Simulation summary

Within PBEsol, Pd substituting for Bi (site 2 of 2) in rhombohedral BaBiO3 (space group R-3) (1 in 8) is found to have a DOS near EF (about ±0.4 eV) of 0.079 states/eV per atom.

Within r2SCAN, a (110)-oriented surface of MgZrNi2 (space group Fm-3m, cubic) (8.7 Å film) is found to have a vacuum work function of 3.89 eV.

Ti3GeC (space group Cmcm, orthorhombic) was studied in PBEsol, where its average volume per atom equals 13.5 Å³ per atom.

Y3Ag2PdSi2Ge (space group Amm2) was studied in r2SCAN, where its theoretical Eg equals 0.00 eV.

Within r2SCAN, CdCu5As2S6Se2 (space group P1, triclinic) (close pair) is found to have a DOS near EF (about ±0.4 eV) of 0.297 states/eV per atom.

Within r²SCAN+SOC, the point defect Bi_Sb in Ni2AuInSb (space group P3m1, trigonal) (1 in 6) is found to have a substitutional energy of 0.96 eV.

The point defect As_Bi in LaAu9Bi2 (space group C2/m, monoclinic) (1 in 6) was studied in SOGGA, where its DOS near EF (about ±0.4 eV) equals 0.412 states/eV per atom.

The point defect F_O (site 2 of 6) in Hf5ZrN4O6 (space group Cm, monoclinic) (8.33% F) was studied in PBEsol, where its theoretical largest energy gap near the Fermi level equals 2.952 eV and its theoretical electronic gap between occupied and empty levels equals 0.000 eV.